[r2SCAN on HSE06 geometries] 4H-SiC [P63mc], pair made of a B substitutional on Si and a Cl substitutional on C, 4H polytype, charge +1, spin 1/2, on the hexagonal site of C and the quasi-cubic site of Si, about C1 symmetry, nucleus: Si with 4 C at 1.89 to 1.91 Å and 1 Si at 2.64 Å, 2.64 Å from the atom with the most spin (remark: the isotropic part lacks core polarization): isotropic ²⁹Si hyperfine coupling a = 0.85 MHz, axial ²⁹Si hyperfine coupling b (A∥ = a + 2b) = -1.35 MHz
[rev-vdW-DF2] HCOOH* → COOH* + H* on Mo(321) precovered with 10.8 F/nm², simulation cell of 1.11 nm² in the surface plane (remark: not checked against measurements; the layer rearranges into a higher form than its reference, and a lower one may exist): reaction energy (each species adsorbed separately) = -0.05 eV
[r2SCAN+rVV10] CoCl2(10-14) with an extra CoCl2 formula unit, reaction Co* + 2 Cl* + 2 PEt3(g) → CoCl2(PEt3)2(g) at the added Co atom (originally bonded to 4 Cl), lateral cell area of 1.49 nm² (remark: not checked against measurements; another spin state is close in energy): overall reaction energy per atom removed = -1.82 eV
[r2SCAN+rVV10] bare amorphous Al2O3, surface O atom (bonded to 2 Al, and to Ti of the adsorbate; 0.2 Å above the adsorbate-free surface's top heavy atom) beside intact adsorbed TiCl4, coverage 0.90 per nm² (remark: one small patch, and a learned potential made the glass; at best metastable, as a reacted form is lower): shortest bond length O-Al = 1.78 Å, longest bond length O-Al = 1.94 Å, bond length O-Ti (to the adsorbate) = 1.98 Å
[r2SCAN+rVV10] a-SiO2 with an areal fluorine density of 4.1×10¹⁴ cm⁻², ligand transfer F* + B(CH3)3 → CH3* + BF(CH3)2, which hands CH3 to a top Si atom (originally bonded to 3 O and 1 F), lateral cell area of 1.45 nm² (remark: not checked against measurements; one patch of a glass that a learned potential made; the surface is metastable, as it has a lower form): adsorption energy before reaction (negative if bound) = -0.47 eV, reaction energy (from the separated reactants to the separated products) = -0.17 eV, reaction energy (from the separated reactants to the adsorbed products, before desorption) = -0.65 eV, desorption energy of the gaseous product = 0.48 eV
[r2SCAN+rVV10] non-crystalline GeSe, one H2 molecule, at one cell's bottleneck, in a ring of 9 Ge and 4 Se atoms, centred 1.87 Å from the nearest atom of the undisturbed glass, closest contact H to Se 2.27 Å (remark: not checked against measurements; a learned potential made the glass): barrier to permeation (highest point of the easiest path through the glass, relative to the free gas) = 0.73 eV, barrier to diffusion (highest point of the easiest path through the glass, relative to the lowest site) = 0.59 eV, zero-point correction to the barrier to permeation = 0.10 eV
[rev-vdW-DF2] surface step SiI3N(C(CH3)(NCH3))(CH3)* → SiI2N(C(CH3)(NCH3))(CH3)* + I* on the Ni/Si-terminated NiSi(010) surface (axes b < a < c) (remark: this method missed its lab check): energy of the transition state relative to the gas-phase reactant = -1.74 eV
[HSE06 on r2SCAN geometries] amorphous In-Ga oxide (In:Ga = 2:1), In atom (bonded to 4 O; to 5 O without the defect; 2.57 Å from the defect) at an O vacancy holding two H (charge +2; as one H on metal and a hydroxyl; the missing O was bonded to 4 In; nearest metals In at 2.1 Å, In at 2.2 Å, In at 2.5 Å, In at 2.6 Å and Ga at 3.6 Å) (remark: such values missed their lab check, which had only other elements; a learned potential made the glass; the sign means little, as η is near 1): quadrupole coupling C_Q of ¹¹⁵In = -282 MHz
[rev-vdW-DF2] SiHCl3 on Si-terminated C54 TiSi2(111) with 8.8 preadsorbed Br atoms per nm², simulation cell of 1.36 nm² in the surface plane (remark: this method missed its lab check on clean surfaces; the surface itself rearranges; a pose with a barely broken bond is lower; an adsorbed state may be short-lived; the layer has a lower arrangement that the search missed; the search may have missed a lower arrangement of the layer; may include a further rebuilding of the surface; the layer is metastable): change in adsorption energy from the clean surface (positive if weaker) = 0.01 eV
[r2SCAN+rVV10//rev-vdW-DF2] reaction Si2H6* → SiH3SiH2* + H* on Si-terminated MnP-type RhSi(011) (axes b < a < c) precovered with 4.4 CH2CHCH2 per nm², simulation cell of 1.58 nm² in the surface plane (remark: the same calculation in rev-vdW-DF2 missed its lab check on clean surfaces' barriers; the barrier may be too high, as the path starts above the reactants' lowest state; the layer rearranges into a higher form than its reference, and a lower one may exist; the saddle is mainly another motion than the bond's breaking): energy of the transition state relative to the gas-phase reactant = 0.66 eV
[HSE06 ΔSCF on r2SCAN geometries] a-GaZnO (Ga:Zn = 2:1), O atom (neighbours Ga at 1.82 Å (which has 4 O), Ga at 1.83 Å (4 O), Zn at 2.03 Å (4 O)), quenched, defect-free, sample ID 3 (remark: not checked against measurements; a learned potential made the glass): core-level O 1s binding-energy shift (relative to its element's mean in the defect-free film) = 0.04 eV
[ωB97M-V/SMD//B3LYP-D4] aqueous cleavage of the Si-O bond of Si(OH)3-OSO2OH (a cluster model of SiO2 in sulfuric acid) by H3PO4 with H3O⁺, associative mechanism, 3 additional explicit waters, preformed etchant complex at 1 mol/L (remark: this method missed its lab check): Gibbs energy of the reactant complex relative to the separated reactants (25 °C) = -12.6 kJ/mol, Gibbs energy of the first transition state relative to the separated reactants (Si-O forms and H transfer, 25 °C) = 28.7 kJ/mol, Gibbs energy of the first intermediate relative to the separated reactants (adduct, 25 °C) = 16.6 kJ/mol, Gibbs energy of the second transition state relative to the separated reactants (H transfer, 25 °C) = 16.8 kJ/mol, Gibbs energy of the second intermediate relative to the separated reactants (adduct, 25 °C) = 6.9 kJ/mol, Gibbs energy of the third transition state relative to the separated reactants (Si-O breaks, 25 °C) = 10.3 kJ/mol
[TASK on r2SCAN geometries] BAs (F-43m) with Be on 6.25% of the B sites (2.3×10²¹ cm⁻³), periodic array of neutral dopants, at the undoped r2SCAN lattice, no spin-orbit coupling (remark: the same calculation in HSE06 missed its lab check): computed change in the band gap on doping (between the host-like band edges) = -0.065 eV
[PBEsol on HSE06 geometries] 2H-AlN, pair made of a S substitutional on N and a Sc substitutional on Al, charge 0, spin 1/2, about Cs symmetry, nucleus: Al with 4 N at 1.85 to 1.95 Å, 2.81 Å from the atom with the most spin (remark: rough, as it's sensitive to the k-mesh; the isotropic part lacks core polarization): isotropic ²⁷Al hyperfine coupling a = 4.95 MHz, axial ²⁷Al hyperfine coupling b (A∥ = a + 2b) = 0.75 MHz
[optB88-vdW//rev-vdW-DF2] the reaction CH3CH2OH* → CH2CH2OH* + H* on Ru(0001) precovered with 1.9 (MeCp) per nm², 1.59 nm² cell (remark: the same calculation in rev-vdW-DF2 missed its lab check on clean surfaces' barriers; the clean surface's cell may differ in width): energy of the transition state less that on the clean surface, both relative to the gas = 0.38 eV
[ωB97X-D3(BJ)] gas-phase protonolysis TS for BCl3 + PH3 → BCl2PH2 + HCl, on the singlet potential energy surface: magnitude of the imaginary frequency = 1098 cm-1, total Hirshfeld charge on the first reactant's atoms = -0.25 e